{"formula": "MoW3SSe7", "sg": "P3m1", "xc": "HSE06+D3(BJ)", "calculated bandgap energy [eV]": 1.29}